DFT results

With r²SCAN, we obtain for MgSc2Sn (P4/mmm) a net magnetic moment of 0.00 μB/atom.

Calculations on MgFe2B6 (Immm) with r²SCAN yield an electrons per atom (filled shells, Fe 3d) of 6.8, a band centre from the Fermi level (filled shells, Fe 3d) of -3.04 eV, an electrons per atom (filled shells, B 2p) of 2.7 and a band centre from the Fermi level (filled shells, B 2p) of -5.48 eV.

Calculations on double perovskite Ba2MnMoO6 with r²SCAN+U yield a mean Bader basin volume (Ba) of 21.6 Å³, a mean Bader basin volume (Mn) of 9.4 Å³, a mean Bader basin volume (Mo) of 8.2 Å³ and a mean Bader basin volume (O) of 12.8 Å³.

With r²SCAN, we obtain for Cr2Si6W (C222) an electron mass (along a) of 0.77 m_e, an electron mass (along b) of 0.87 m_e and an electron mass (along c) of 1.1 m_e.

Calculations on Ir2Mg2Sc (Cmmm) with r²SCAN yield an electrons per atom (filled shells, Sc 3d) of 1.9, a band centre from the Fermi level (filled shells, Sc 3d) of -2.54 eV, an electrons per atom (filled shells, Ir 5d) of 8.4 and a band centre from the Fermi level (filled shells, Ir 5d) of -2.40 eV.

Calculations on α-Cl3Gd2N with r²SCAN yield an elastic constant (C11) of 106 GPa, an elastic constant (C12) of 45.5 GPa, an elastic constant (C13) of 39.2 GPa, an elastic constant (C22) of 109 GPa, an elastic constant (C23) of 26.5 GPa and an elastic constant (C33) of 133 GPa.

With r²SCAN, we obtain for CuMgSc2 (P4/mmm) a shear modulus of 35.7 GPa, a Young's modulus of 90.3 GPa, a Poisson ratio of 0.26, a density of 3.63 g/cm³, a hydrostatic bulk modulus of 62.7 GPa and a universal anisotropy index of 1.3.

With r²SCAN, we obtain for Ni3Ti4Zn2 (C2/m) a states at the Fermi level of 0.78 per eV per atom.